DFT results

We ran rev-vdW-DF2 on MoF5 on Zn-precovered Mo(110) (14.3 Zn/nm²) (1.12 nm² of surface per periodic cell) (remark: this method missed its lab check on clean surfaces; an adsorbed state may be short-lived; it may split as it lands) and found that its ΔE_ads relative to the clean surface (positive = weaker adsorption) is 2.79 eV.

We ran LAK on r²SCAN geometries on an O atom (bonded to 1 Ga and 2 Zn; 3.97 Å from the defect) at interstitial H (charge +1; as a hydroxyl; nearest metals Zn at 2.4 Å, Ga at 2.4 Å, Zn at 2.4 Å, Ga at 2.6 Å and Zn at 3.0 Å) in amorphous GaZnO_x (Ga/Zn = 1/1) (remark: such values missed their lab check; a learned potential made the glass) and found that its ¹⁷O quadrupole coupling C_Q (eQV_zz/h) is 4.67 MHz.

When Nb on the Zr site neighboring Hf on the Zr site in monoclinic ZrO2 (charge -1, spin 1, about C1 symmetry, nucleus: O with 3 Zr at 2.13 to 2.24 Å and 1 Nb at 2.21 Å, 2.21 Å from the atom with the most spin) is calculated with PBEsol on HSE06 geometries, the isotropic ¹⁷O HFCC is 1.00 MHz, the anisotropic ¹⁷O hyperfine coupling constant b (A∥ = a + 2b) is -2.40 MHz, the ¹⁷O quadrupolar coupling constant CQ is -1.23 MHz and the N↑ − N↓ in the atom's Voronoi cell is 0.060 electrons.

When an intermediate of the gas-phase ligand exchange TaH(CH3O)4 + BH3 → TaH2(CH3O)3 + BH2OCH3 (singlet, with both the old and the new bonds) is calculated with PBE0-D3(BJ)//ωB97X-D3(BJ) (remark: not checked against measurements), the 298 K enthalpy referenced to the isolated reactants is -138.6 kJ mol⁻¹.

When the reaction Al(CH3CH(CH2)CH3)(dmap)* → Al(CH3CH(CH2)CH3)* + dmap* on Al/Cu-terminated η2-CuAl(001) (axes b < c < a) (dmap: 1-dimethylamino-2-propoxide) is calculated with r²SCAN+rVV10//rev-vdW-DF2 (remark: this method puts whole depositions too far uphill), the ΔE of reaction with adsorbates at infinite separation is 0.67 eV.

We ran rev-vdW-DF2 on an ordered monolayer of the silanetriol C11H24O3Si (O-H* + R-Si(OH)3 → O-Si(OH)2R* + H2O, R = undec-10-enyl) on β-Si3N4(0001) surface bearing 6.0 OH and 6.0 NH per square nanometer (remark: not checked against measurements; the silanes aren't cross-linked; the uncoated surface has a lower, rebuilt form; a small difference, which magnifies errors) and found that its energy change per molecule added on taking the packing density from 2.00 to 4.00 per nm² (negative if energy is released) is -0.7 eV.

When vanadium (V, which isn't a vacancy) on Y's site in rhombohedral YOF in R-3m (in the growth that favours it most, with chemical potentials relative to the elements of -0.57 eV for V and -3.81 eV for Y) is calculated with r²SCAN with HSE06 band edges (remark: not checked against measurements), the defect formation enthalpy with the Fermi energy at midgap is 1.26 eV.

We ran r²SCAN+rVV10 on the reaction HfI2* + F* + HI(g) → HfI3* + HF(g) at the added Hf atom (originally bonded to 6 F) on HfF4(100) + 1 HfF4 unit (simulation cell with a 1.52 nm² cross-section parallel to the surface) (remark: not checked against measurements) and found that its reaction energy of the ligand uptake step is 0.47 eV.